{"compound": "In:MgZnO2 (Pmc2₁) at [In] = 6.6×10²⁰ cm⁻³, i.e. 3.12% of the Zn sites", "system": "non-SOC calculation, ordered alloy host at its undoped r2SCAN lattice constants, periodic neutral impurity array", "method": "TASK on r2SCAN geometries", "remark": "the same calculation in HSE06 missed its lab check", "calculated change in the gap between the host-like VBM and CBM on doping [eV]": -0.191}
{"compound": "P6_3mc ZnO with a substitutional Mo_Zn concentration of 5.9×10²⁰ cm⁻³ (1.39% of Zn sites)", "system": "neutral impurities periodically arranged on sites of 3m symmetry, undoped crystal's r2SCAN cell dimensions, no spin-orbit interaction", "method": "LAK on r2SCAN geometries", "remark": "the same calculation in HSE06 missed its lab check", "calculated change in the gap between the host-like VBM and CBM on doping [eV]": -0.008}
{"compound": "rutile GeO2 (P42/mnm) with a 2.08% H fraction on the O sublattice (1.5×10²¹ cm⁻³)", "system": "neutral dopants in a periodic supercell, undoped r2SCAN lattice parameters, without SOC", "method": "HSE06 on r2SCAN geometries", "remark": "this method missed its lab check", "calculated change in the gap between the host-like VBM and CBM on doping [eV]": 0.184}
{"compound": "AlP (space group F-43m) doped with 7.6×10²⁰ cm⁻³ C occupying 3.12% of the Al sublattice", "system": "neutral dopants in a periodic supercell, undoped r2SCAN lattice parameters, without SOC", "method": "LAK on r2SCAN geometries", "remark": "not checked against measurements; other states lie between the host-like edges", "calculated change in the gap between the host-like VBM and CBM on doping [eV]": -0.040}